DFT results

Q: What does r2SCAN+SOC give for HgAg$_2$GeTeS$_3$ (Cm) (remark: The undoped crystal's own electrons and holes change the coefficient by 10 μV/K or more up to 10¹⁸ per cm³ at 300 K, up to 10¹⁹ at 600 K and up to 10²⁰ at 900 K, and the second set's often at heavier doping and lower temperature too. Those values, of which some even have their sign reversed, hang on the gap, and on giving electrons and holes the same relaxation time. r2SCAN usually makes a gap too narrow. HSE06 gives these bands a gap of 0.80 eV)?
A: The undoped Seebeck coefficient (best conducting, 300 K) is -129 μV/K, the undoped Seebeck coefficient (best conducting, 600 K) is -21 μV/K, the undoped Seebeck coefficient (best conducting, 900 K) is 3 μV/K, the undoped Seebeck coefficient (second, 300 K) is -367 μV/K, the undoped Seebeck coefficient (second, 600 K) is -204 μV/K and the undoped Seebeck coefficient (second, 900 K) is -169 μV/K.